polar orthorhombic (Pca21) HfO2 with In on 6.25% of the cation sites and compensating vacancies on 1.56% of the O sites, (001) film at +2% biaxial strain, one quasi-random Hf30In2O63 cell, uniform polarization reversal with the polar and spacer layers swapping roles / DFT-LDA (remark: the same calculation in r2SCAN+rVV10 missed its lab check; real films switch at far lower fields) / Ec,int from the path's maximum slope, forward direction 35.8 MV/cm / Ec (intrinsic, max. path slope, backward) 39.0 MV/cm
polar orthorhombic ZrO₂ (space group 29) with cation-site Zn at 3.12% and compensating O vacancies on 1.56% of the O sublattice, ε = +2% (biaxial), (001) film, Zr₃₁ZnO₆₃ SQS supercell, uniform P reversal, oxygen moving across the cation planes via a Pbcm structure / GGA-PBEsol (remark: the same calculation in r2SCAN+rVV10 missed its lab check; real films switch at far lower fields) / Ec,int from the path's maximum slope, forward direction 13.6 MV/cm / Ec (intrinsic, max. path slope, backward) 13.6 MV/cm
wurtzite Al0.67Sc0.33N with Zn on 4.17% of the cation sites and O on 4.17% of the anion sites, stress-free, one quasi-random Al30Sc16Zn2N46O2 cell, uniform polarization reversal through the layered hexagonal structure / r²SCAN+rVV10 (remark: this method missed its lab check; real films switch at far lower fields) / Ec,int from the path's maximum slope, forward direction 12.1 MV/cm / Ec (intrinsic, max. path slope, backward) 12.2 MV/cm
Mg-doped wurtzite BeO with Mg on 8.33% of cation sites, zero pressure, single Be₄₄Mg₄O₄₈ SQS realization, uniform (no nucleation or domain walls) switching through the layered hexagonal structure / r2SCAN meta-GGA (remark: the same calculation in r2SCAN+rVV10 missed its lab check; real films switch at far lower fields) / Ec,int from the path's maximum slope, forward direction 48.1 MV/cm / Ec (intrinsic, max. path slope, backward) 47.7 MV/cm
polar orthorhombic HfO₂ (space group 29) with cation-site Gd at 12.5% and compensating O vacancies on 3.12% of the O sublattice, (001)-oriented film at +2% epitaxial strain, biaxial, one Hf₂₈Gd₄O₆₂ special quasirandom structure, uniform switching in which polar layers become spacers and vice versa / DFT-LDA (remark: the same calculation in r2SCAN+rVV10 missed its lab check; real films switch at far lower fields) / Ec,int from the path's maximum slope, forward direction 12.4 MV/cm / Ec (intrinsic, max. path slope, backward) 3.9 MV/cm
polar orthorhombic HfO₂ (space group 29) with cation-site Y at 6.25% and compensating O vacancies on 1.56% of the O sublattice, (001)-oriented film at +1% epitaxial strain, biaxial, one Hf₃₀Y₂O₆₃ special quasirandom structure, uniform switching in which polar layers become spacers and vice versa / r2SCAN meta-GGA (remark: the same calculation in r2SCAN+rVV10 missed its lab check; real films switch at far lower fields) / Ec,int from the path's maximum slope, forward direction 22.6 MV/cm / Ec (intrinsic, max. path slope, backward) 19.5 MV/cm
polar orthorhombic HfO₂ (space group 29) with cation-site Sc at 6.25% and compensating O vacancies on 1.56% of the O sublattice, (111)-oriented film at -2% epitaxial strain, biaxial, one Hf₃₀Sc₂O₆₃ special quasirandom structure, uniform switching in which polar layers become spacers and vice versa / r2SCAN meta-GGA (remark: the same calculation in r2SCAN+rVV10 missed its lab check; real films switch at far lower fields) / Ec,int from the path's maximum slope, forward direction 13.1 MV/cm / Ec (intrinsic, max. path slope, backward) 12.2 MV/cm
ZrO₂ in the polar orthorhombic (Pca2₁) phase with anion-site N (3.12%) and compensating vacancies on 1.56% of the O sites, (001) film strained -2% biaxially, Zr₃₂O₆₁N₂ model cell, O migrating across the cation planes during uniform switching via Pbcm / r²SCAN+rVV10 (remark: this method missed its lab check; real films switch at far lower fields) / Ec,int from the path's maximum slope, forward direction 17.3 MV/cm / Ec (intrinsic, max. path slope, backward) 15.9 MV/cm
polar orthorhombic (Pca21) HfO2 with Ag on 6.25% of the cation sites and compensating vacancies on 4.69% of the O sites, stress-free, one quasi-random Hf30Ag2O61 cell, uniform polarization reversal with oxygen crossing the cation planes, through Pbcm / r²SCAN+rVV10 (remark: this method missed its lab check; real films switch at far lower fields) / Ec,int from the path's maximum slope, forward direction 24.1 MV/cm / Ec (intrinsic, max. path slope, backward) 17.9 MV/cm
Hf₀.₅Zr₀.₅O₂:(Y,Mo) in the polar Pca2₁ phase, on 12.5% and 6.25% of cation sites respectively, fully relaxed, one Hf₁₃Zr₁₃Y₄Mo₂O₆₄ SQS, uniform switching through the tetragonal P4_2/nmc structure / r2SCAN meta-GGA (remark: the same calculation in r2SCAN+rVV10 missed its lab check; the tetragonal structure is distorted; real films switch at far lower fields) / Ec,int from the path's maximum slope, forward direction 8.2 MV/cm / Ec (intrinsic, max. path slope, backward) 8.2 MV/cm
HfO₂:(Y,Ta) in the polar Pca2₁ phase, on 6.25% and 6.25% of cation sites respectively, (001)-oriented film at 0% epitaxial strain, biaxial, one Hf₂₈Y₂Ta₂O₆₄ special quasirandom structure, uniform switching in which polar layers become spacers and vice versa / r²SCAN+rVV10 (remark: this method missed its lab check; real films switch at far lower fields) / Ec,int from the path's maximum slope, forward direction 15.7 MV/cm / Ec (intrinsic, max. path slope, backward) 15.4 MV/cm
Ga and Lu co-doped wurtzite AlN (12.5% and 12.5% of cation sites, respectively), zero pressure, single Al₃₆Ga₆Lu₆N₄₈ SQS realization, uniform (no nucleation or domain walls) switching through the layered hexagonal structure / r2SCAN meta-GGA (remark: the same calculation in r2SCAN+rVV10 missed its lab check; real films switch at far lower fields) / Ec,int from the path's maximum slope, forward direction 29.5 MV/cm / Ec (intrinsic, max. path slope, backward) 30.0 MV/cm
polar orthorhombic (Pca21) ZrO2 with Mg on 3.12% of the cation sites, compensating vacancies on 1.56% of the O sites and uncompensated vacancies on 1.56% of the O sites, stress-free, one quasi-random Zr31MgO62 cell, uniform polarization reversal through the tetragonal structure / DFT-LDA (remark: the same calculation in r2SCAN+rVV10 missed its lab check; real films switch at far lower fields) / Ec,int from the path's maximum slope, forward direction 8.8 MV/cm / Ec (intrinsic, max. path slope, backward) 7.5 MV/cm
ZrO₂:(Al,Ta) in the polar Pca2₁ phase, on 6.25% and 6.25% of cation sites respectively, ε = 0% (biaxial), (001) film, Zr₂₈Al₂Ta₂O₆₄ SQS supercell, uniform P reversal, oxygen moving across the cation planes via a Pbcm structure / r²SCAN+rVV10 (remark: this method missed its lab check; real films switch at far lower fields) / Ec,int from the path's maximum slope, forward direction 14.7 MV/cm / Ec (intrinsic, max. path slope, backward) 15.6 MV/cm
polar orthorhombic Hf₀.₅Zr₀.₅O₂ (space group 29) with cation-site Er at 6.25% and compensating O vacancies on 1.56% of the O sublattice, (001)-oriented film at -2% epitaxial strain, biaxial, one Hf₁₅Zr₁₅Er₂O₆₃ special quasirandom structure, uniform switching in which polar layers become spacers and vice versa / r2SCAN meta-GGA (remark: the same calculation in r2SCAN+rVV10 missed its lab check; real films switch at far lower fields) / Ec,int from the path's maximum slope, forward direction 10.9 MV/cm / Ec (intrinsic, max. path slope, backward) 8.6 MV/cm
polar orthorhombic HfO₂ (space group 29) with cation-site Ca at 6.25% and compensating O vacancies on 3.12% of the O sublattice, (111)-oriented film at 0% epitaxial strain, biaxial, one Hf₃₀Ca₂O₆₂ special quasirandom structure, uniform switching through the t-phase / GGA-PBEsol (remark: the same calculation in r2SCAN+rVV10 missed its lab check; the tetragonal structure is distorted; real films switch at far lower fields) / Ec,int from the path's maximum slope, forward direction 15.5 MV/cm / Ec (intrinsic, max. path slope, backward) 10.5 MV/cm